DFT results

Ba2BiInS5 (Cmc21); r2SCAN+rVV10; bulk elastic modulus 46 GPa
C4H8CuN2O6 (P21/c); r2SCAN+rVV10; bulk elastic modulus 20 GPa
MgAgAu (Cmcm); DFT-r2SCAN; bulk elastic modulus 98 GPa
Ag4MgY (C2/m); DFT-r2SCAN; bulk elastic modulus 78 GPa